DFT results

When cubic HfAl7 [Fm-3m] is calculated with PET-OMat-S (machine-learned potential), the longitudinal speed of sound in a polycrystal is 5.936 km/s, the transverse speed of sound in a polycrystal is 3.101 km/s and the elastic Debye temperature is 400.6 K.